DFT results

When Fr2Mn3S4 (Ibam) is calculated with DFT-HSE06, the calculated least direct gap is 3.51 eV and the calculated band gap with spin-orbit coupling is 3.45 eV.